Task: estimate the DFT-PBEsol result for Nb2AuC in R-3m (+1.5% biaxial strain in the (10-10) plane).
Answer: cell volume per atom 14.9 Å^3/atom